Calculated properties

amorphous SiO2 with 4.1 OH per nm², Si atom (in C2H8NSi; bonded to 2 H and N, and to O of the surface) of the adsorbed product of the step O-SiH(NMe2)2* → O-SiH2(NMe2)* + MeN=CH2 (earlier: SiH(NMe2)3 binds at O-H and loses NMe2 as HNMe2), coverage 0.69 per nm²
functional: r2SCAN ΔSCF on r2SCAN+rVV10 geometries
remark: not checked against measurements; one small patch, and a learned potential made the glass; the surface is metastable, as it has a lower form; the product may have lower forms
core-level Si 2p3/2 binding-energy shift (relative to Si bonded to H and 3 N in gaseous SiH(NMe2)3): 1.47 eV
initial-state part of the Si 2p3/2 shift (relative to Si bonded to H and 3 N in gaseous SiH(NMe2)3): 1.72 eV
final-state (screening) part of the Si 2p3/2 shift (relative to Si bonded to H and 3 N in gaseous SiH(NMe2)3): -0.25 eV

bare NiSi(010), in the setting Pnma, whose b is the shortest axis, Si atom (in SiH2; bonded to 2 H, and to 2 Ni of the surface; one of 2 alike) of reacted Si2H6 (split into H4Si2 (on Ni) and 2 × H (on Si)), coverage 0.89 per nm²
functional: RPBE ΔSCF on r2SCAN+rVV10 geometries
remark: not checked against measurements; the thin slab distorts; the surface is metastable, as it has a lower form; other products may be lower
vacuum-referenced Si 2p3/2 binding-energy shift (work function of the adsorbate-free surface added) vs. gas-phase Si₂H₆ (Si bonded to 3 H and Si): -2.80 eV

bare m-ZrO₂(1̄11) surface, Si atom (in C3H9Si; bonded to 3 C, and to O of the surface) of reacted SiMe3Cl (split into C3H9Si (on O) and Cl (on Zr)), coverage 0.75 per nm²
functional: HSE06 ΔSCF on r2SCAN+rVV10 geometries
remark: not checked against measurements; other products may be lower
Si 2p3/2 photoelectron line shift in binding energy, with Si coordinated to 3 C and one Cl in TMCS vapor set to zero: -1.02 eV

adsorbate-free Ru(0001), Si atom (bonded to 4 O) of intact adsorbed Si(OEt)4, coverage 0.99 per nm²
functional: r2SCAN ΔSCF on r2SCAN+rVV10 geometries
remark: not checked against measurements; the hole is probably overscreened in this small cell
core-level Si 2p3/2 binding-energy shift (relative to Si bonded to 4 O in gaseous Si(OEt)4, after adding the adsorbate-free surface's work function): 1.08 eV
final-state (screening) part of the Si 2p3/2 shift (relative to Si bonded to 4 O in gaseous Si(OEt)4, after adding the adsorbate-free surface's work function): -1.92 eV

bare alpha-Al₂O₃ (0001), Si atom (bonded to 3 H and N) of intact adsorbed SiH3(NiPr2), coverage 0.73 per nm²
functional: HSE06 ΔSCF on r2SCAN+rVV10 geometries
remark: not checked against measurements; at best metastable, as a reacted form is lower
ΔBE(Si 2p3/2) vs. Si bonded to 3 H and N in SiH₃(NiPr₂)(g): -0.01 eV

adsorbate-free Cu(111), Si atom (in SiH3; bonded to 3 H, and to 3 Cu of the surface) of the adsorbed product of the step SiH4 → SiH3* + H*, coverage 1.14 per nm²
functional: PBEsol ΔSCF on r2SCAN+rVV10 geometries
remark: not checked against measurements; the product may have lower forms
ΔBE(Si 2p3/2) vs. Si bonded to 4 H in gas-phase SiH₄, after adding the work function Φ of the adsorbate-free surface: -2.53 eV

bare (100)-oriented germanium surface with asymmetric dimers in a primitive (2×2) pattern, Si atom (in SiH3; bonded to 3 H, and to Ge of the surface; one of 2 alike) of reacted Si2H6 (split into 2 × SiH3 (on Ge)), coverage 0.78 per nm²
functional: PBEsol ΔSCF on r2SCAN+rVV10 geometries
remark: not checked against measurements; other products may be lower
Si 2p3/2 BE shift (reference: Si attached to Si and 3 H in Si₂H₆ vapor): -1.92 eV

bare m-HfO₂(1̄11) surface, Si atom (bonded to 2 N and 2 C) of intact adsorbed SiMe2(NMe2)2, coverage 0.76 per nm²
functional: PBEsol ΔSCF on r2SCAN+rVV10 geometries
remark: not checked against measurements; at best metastable, as a reacted form is lower
Si 2p3/2 core-level shift relative to Si bonded to 2 N and 2 C in gas-phase SiMe2(NMe2)2: 0.80 eV

Si(100)-(2×1), with one NH2 and one H on each dimer, and every NH2 on the same side of the row, Si atom (in ClH2Si; bonded to 2 H and Cl, and to N of the surface) of reacted SiH2Cl2 (split into ClH4NSi (with NH2 from the slab, with no bond to the surface) and Cl (on Si)), coverage 0.85 per nm²
functional: r2SCAN ΔSCF on r2SCAN+rVV10 geometries
remark: not checked against measurements; other products may be lower
Si 2p3/2 XPS chemical shift vs. Si bonded to 2 H and 2 Cl in SiH₂Cl₂ vapor: -2.68 eV
initial-state contribution to the Si 2p3/2 core-level shift relative to Si bonded to 2 H and 2 Cl in gas-phase SiH₂Cl₂: -1.58 eV
Si 2p3/2 XPS shift, final-state part (ref. Si bonded to 2 H and 2 Cl in SiH₂Cl₂ gas): -1.10 eV

Mo(110), with half a layer of O in threefold hollows (2×1), Si atom (in C3H9Si; bonded to 3 C, and to O of the surface) of reacted SiMe3(OEt) (split into C3H9Si (on O) and C2H5O (on Mo)), coverage 0.89 per nm²
functional: RPBE ΔSCF on r2SCAN+rVV10 geometries
remark: not checked against measurements; other products may be lower
core-level Si 2p3/2 binding-energy shift (relative to Si bonded to O and 3 C in gaseous SiMe3(OEt), after adding the adsorbate-free surface's work function): -0.13 eV

bare Co(0001), Si atom (in C2H6Si; bonded to 2 C, and to 3 Co of the surface) of reacted SiMe3Cl (split into C2H6Si (on Co), CH3 (on Co) and Cl (on Co)), coverage 1.19 per nm²
functional: RPBE ΔSCF on r2SCAN+rVV10 geometries
remark: not checked against measurements; other products may be lower
ΔBE(Si 2p3/2) vs. Si bonded to 3 C and Cl in Me3SiCl(g) after adding Φ of the adsorbate-free surface: -2.80 eV

β-Si₃N₄(0001) (6.0 NH₂/nm², 6.0 NH/nm²), Si atom (in ClH2Si; bonded to 2 H and Cl, and to N of the surface) of the adsorbed product of the step N-H* + SiH2Cl2 → N-SiH2Cl* + HCl, coverage 0.67 per nm²
functional: HSE06 ΔSCF on r2SCAN+rVV10 geometries
remark: not checked against measurements; the product may have lower forms
Si 2p3/2 XPS chemical shift vs. Si bonded to 2 H and 2 Cl in SiH₂Cl₂ vapor: -2.92 eV

clean RuAl(110), Si atom (in SiH; bonded to H, and to 2 Ru of the surface) of reacted SiH3Cl (split into SiH (on Ru), 2 × H (on Ru) and Cl (on Al and Ru)), coverage 1.00 per nm²
functional: r2SCAN ΔSCF on r2SCAN+rVV10 geometries
remark: not checked against measurements; other products may be lower
ΔE_B(Si 2p3/2) relative to Si bound to 3 H and Cl in gaseous SiH₃Cl, after adding the work function Φ of the adsorbate-free surface: -4.14 eV
initial-state part of the Si 2p3/2 shift (relative to Si bonded to 3 H and Cl in gaseous SiH3Cl, after adding the adsorbate-free surface's work function): -0.24 eV
final-state (screening) part of the Si 2p3/2 shift (relative to Si bonded to 3 H and Cl in gaseous SiH3Cl, after adding the adsorbate-free surface's work function): -3.90 eV

adsorbate-free W(110), Si atom (in C3H9Si; bonded to 3 C, and to 3 W of the surface) of the adsorbed product of the step SiMe3(NMe2) → SiMe3* + NMe2*, coverage 0.88 per nm²
functional: r2SCAN ΔSCF on r2SCAN+rVV10 geometries
remark: not checked against measurements; the product may have lower forms
core-level Si 2p3/2 binding-energy shift (relative to Si bonded to N and 3 C in gaseous SiMe3(NMe2), after adding the adsorbate-free surface's work function): -1.03 eV
initial-state part of the Si 2p3/2 shift (relative to Si bonded to N and 3 C in gaseous SiMe3(NMe2), after adding the adsorbate-free surface's work function): 1.72 eV
final-state (screening) part of the Si 2p3/2 shift (relative to Si bonded to N and 3 C in gaseous SiMe3(NMe2), after adding the adsorbate-free surface's work function): -2.75 eV

bare C54-phase TiSi₂(001), Si atom (in Cl2Si2; bonded to Cl and Si, and to 2 Si and 2 Ti of the surface; one of 2 alike) of reacted Si2Cl6 (split into Cl2Si2 (on Si and Ti), 3 × Cl (on Ti) and Cl (on Si and Ti)), coverage 0.64 per nm²
functional: r2SCAN ΔSCF on r2SCAN+rVV10 geometries
remark: not checked against measurements; the thin slab distorts; the surface is metastable, as it has a lower form; other products may be lower
vacuum-referenced Si 2p3/2 binding-energy shift (work function of the adsorbate-free surface added) vs. gas-phase Si₂Cl₆ (Si bonded to 3 Cl and Si): -5.64 eV
initial-state component of the Si 2p3/2 binding-energy shift with respect to Si bonded to 3 Cl and another Si in the free Si₂Cl₆ molecule (vacuum-referenced by adding the adsorbate-free surface's work function): -2.59 eV
final-state relaxation component of the Si 2p3/2 chemical shift referenced to Si bonded to 3 Cl and Si in the free Si₂Cl₆ molecule after adding the work function of the surface without the adsorbate: -3.05 eV

AlN(101̄0) with one NH₂ on each surface Al atom and one H on each surface N atom, Si atom (in ClH2Si; bonded to 2 H and Cl, and to 2 N of the surface) of the adsorbed product of the step N-H* + SiH2Cl2 → N-SiH2Cl* + HCl, coverage 1.08 per nm²
functional: r2SCAN ΔSCF on r2SCAN+rVV10 geometries
remark: not checked against measurements; the product may have lower forms
Si 2p3/2 XPS chemical shift vs. Si bonded to 2 H and 2 Cl in SiH₂Cl₂ vapor: -3.72 eV
initial-state contribution to the Si 2p3/2 core-level shift relative to Si bonded to 2 H and 2 Cl in gas-phase SiH₂Cl₂: -2.35 eV
Si 2p3/2 XPS shift, final-state part (ref. Si bonded to 2 H and 2 Cl in SiH₂Cl₂ gas): -1.37 eV